Se4Sn3, two-dimensional (2D) nanosheet by r2SCAN+SOC -> work function 5.24 eV
chalcopyrite silver indium telluride by LDA (remark: doubtful: it includes the strain energy of another functional's geometry) -> energy of formation -0.19 eV/atom; vs experiment: formation enthalpy = -123 kJ/mol
Ba2Bi2SY2 (space group I4/mmm, #139), (100) slab, 5.2 Å film by HSE06 (remark: doubtful: it includes the strain energy of another functional's geometry) -> surface energy 0.55 J/m2
Pd5Ti3 (space group P4/mmm, #123) by HISS -> density of states within about 0.4 eV of the Fermi level 0.431 states/eV per atom